First-principles data

the (111) surface of silicon with one H atop every top-layer Si atom (1.15 nm² surface cell) was studied in r2SCAN+rVV10, where its valence band maximum of the slab relative to vacuum equals -4.92 eV and its lowest empty electronic level of the slab, measured from vacuum equals -3.63 eV. The etch step (*O)3SiCl + HF(g) + H2O(g) → (*O)3SiF + HCl(g) + H2O(g) (HF replacing Cl, with H2O as the proton's relay) on α-cristobalite SiO2(101) with 4.9 single silanols per nm² (1.63 nm² cell) was studied in r2SCAN+rVV10, where its slab HOMO energy vs. vacuum before the reaction step equals -8.23 eV, its vacuum-referenced lowest unoccupied eigenvalue of the slab prior to the step equals -1.58 eV, its slab HOMO energy vs. vacuum after reaction, with any gas-phase product removed equals -8.20 eV and its bottom of the slab's unoccupied states relative to vacuum at the end of the step, with any evolved gas removed equals -1.60 eV.